Calculated properties

GaScBN3 [P3m1] (using the GaAlBN3 cell parameters) was studied in LDA, where its calculated band gap equals 2.64 eV.